{"compound": "BaLa3Sn2", "space_group": "P4/nmm", "method": "PBE", "largest atomic moment [μB]": 0.09, "magnetisation [T]": 0.02, "size of the spin polarisation at Fermi level [%]": 10, "lead of parallel spins over the best other order [meV per magnetic atom]": 2.8}
{"compound": "Ca26AgS27", "space_group": "I4/mmm", "method": "r2SCAN", "density [g/cm³]": 2.70, "energy above competing phases [meV/atom]": 21, "cohesive energy [eV/atom]": 4.89}